{"formula": "MgK2H3F", "sg": "Immm, no. 71", "xc": "r2SCAN", "lowest ω_opt(Γ) (< 0 if imaginary) [cm^-1]": 113.1, "mean electronic dielectric constant ε_∞": 2.620, "polarization-averaged long-wavelength refractive index": 1.619}
{"formula": "SnNb4Zr4Ge3", "sg": "Amm2, no. 38", "xc": "PET-OMat-S (machine-learned potential)", "Voigt–Reuss–Hill shear modulus [GPa]": 56.05, "VRH Young's modulus [GPa]": 147.9, "highest Γ-point phonon frequency of the simulation cell [cm^-1]": 273.9, "ν_VRH": 0.319, "aggregate compressional wave velocity V_P [km/s]": 5.267, "aggregate shear-wave velocity V_S [km/s]": 2.714}